DFT results

When Cl trapped at a vacancy of B in TiB2 in P6/mmm is calculated with RPBE on rescaled r2SCAN geometries (remark: not checked against measurements), the log₁₀ c_v for 50% Cl trapping at 100 °C (c_v in vacancies per host atom) is -82.3, the log₁₀ c_v for 50% Cl trapping at 400 °C (c_v in vacancies per host atom) is -45.9 and the log₁₀ c_v for 50% Cl trapping at 800 °C (c_v in vacancies per host atom) is -29.0. When Cl bound to the Hf vacancy in HfN in Fm-3m is calculated with r2SCAN+rVV10 on rescaled r2SCAN geometries (remark: not checked against measurements; the small cell strains the interstitial, raising its energy), the log₁₀ c_v for 50% Cl trapping at 100 °C (c_v in vacancies per host atom) is -55.7, the log₁₀ c_v for 50% Cl trapping at 400 °C (c_v in vacancies per host atom) is -31.1 and the log₁₀ c_v for 50% Cl trapping at 800 °C (c_v in vacancies per host atom) is -19.7. When Cl bound to the Nb vacancy in NbN in P-6m2 is calculated with r2SCAN meta-GGA (remark: not checked against measurements; the small cell strains the interstitial, raising its energy), the log₁₀ c_v for 50% Cl trapping at 100 °C (c_v in vacancies per host atom) is -66.4, the log₁₀ c_v for 50% Cl trapping at 400 °C (c_v in vacancies per host atom) is -37.0 and the log₁₀ c_v for 50% Cl trapping at 800 °C (c_v in vacancies per host atom) is -23.4. We ran r2SCAN meta-GGA on Cl bound to the N vacancy in Nb₂N in P-31m (energetically preferred site on the N sublattice) (remark: not checked against measurements; the lowest interstitial has a host atom off its site, which may take a high barrier to reach; in the undisturbed crystal it would dissolve less, bind to vacancies more strongly and perhaps move faster) and found that its log₁₀ c_v for 50% Cl trapping at 100 °C (c_v in vacancies per host atom) is -30.9, its log₁₀ c_v for 50% Cl trapping at 400 °C (c_v in vacancies per host atom) is -17.1 and its log₁₀ c_v for 50% Cl trapping at 800 °C (c_v in vacancies per host atom) is -10.6.